Simulation summary

DFT-HSE06 run on HfSiO4 in I41/amd, N on O's site next to P on Si's site, charge -1, spin 1/2, about C1 symmetry, nucleus: O with 1 P at 1.55 Å and 2 Hf at 2.24 Å, 2.24 Å from the atom with the most spin (remark: this charge is never the stable one) finished: PAW-sphere p spin population of the atom = -0.002 electrons
DFT-HSE06 run on monoclinic hafnium(IV) oxide in P2_1/c, carbon atom occupying an oxygen lattice site adjacent to a magnesium atom occupying a hafnium lattice site, charge 0, spin 1, on the O site with 3 Hf at a mean 2.08 Å, about C1 symmetry, nucleus: O with 1 C at 1.33 Å, 1 Mg at 2.15 Å and 2 Hf at 2.18 to 2.73 Å, 1.33 Å from the atom with the most spin (remark: the ground state is unsure) finished: PAW-sphere p spin population of the atom = 0.209 electrons